Calculated properties

We ran r2SCAN ΔSCF on r2SCAN+rVV10 geometries on a surface Zn atom (bonded to 4 O; 1.1 Å below the adsorbate-free surface's top heavy atom) beside intact adsorbed MoF6 on amorphous InGaZnO₄ surface with OH at an areal density of 6.9 nm⁻² (surface concentration Γ = 0.86 nm⁻²) (remark: its lab check passed, but had no case like this; one small patch, and a learned potential made the glass; the surface is metastable, as it has a lower form; at best metastable, as a reacted form is lower; a bond of the surface opens) and found that its Zn 2p3/2 binding energy shift relative to the substrate peak is 1.10 eV, its Zn 2p3/2 BE shift from the substrate line (initial-state part only) is 0.90 eV and its relaxation contribution to the Zn 2p3/2 chemical shift with respect to the substrate peak is 0.20 eV.
When a surface Zn atom (bonded to 3 O, and to Cl of the adsorbate; 1.4 Å below the adsorbate-free surface's top heavy atom) beside the adsorbed product of the step O-H* + AlCl3 → O-AlCl2* + HCl on hydroxylated wurtzite ZnO(0001), with 5.6 bridging OH per nm² (coverage 0.92 per nm²) is calculated with HSE06 ΔSCF on r2SCAN+rVV10 geometries (remark: its lab check passed, but had no case like this; the slab has an unscreened polarization field; the slab's own field lowers the top's lines by roughly 0.2 eV against the substrate's; the product may have lower forms), the Zn 2p3/2 binding energy shift relative to the substrate peak is 0.49 eV.